We ran r²SCAN+rVV10 on a Cl atom (bonded to Mo) of intact adsorbed MoCl5 on bare (001) surface of C54-TiSi2 (coverage 0.64 per nm²) (remark: the thin slab distorts; the surface is metastable, as it has a lower form; at best metastable, as a reacted form is lower) and found that its internuclear distance of the chlorine-molybdenum bond is 2.38 angstrom and its height relative to the topmost heavy atom of the surface before adsorption is 4.4 angstrom.
We ran r²SCAN+rVV10 on a Cl atom (bonded to Mo; accepting 2 H bonds from O; one of 4 alike) of intact adsorbed MoCl5 on amorphous Al2O3 with a surface OH density of 7.2 nm⁻² (coverage 0.90 per nm²) (remark: one small patch, and a learned potential made the glass; the surface is metastable, as it has a lower form) and found that its internuclear distance of the chlorine-molybdenum bond is 2.35 angstrom, its minimum H-to-acceptor distance in H-bonds accepted from oxygen donors is 2.51 angstrom and its height relative to the topmost heavy atom of the surface before adsorption is 1.4 angstrom.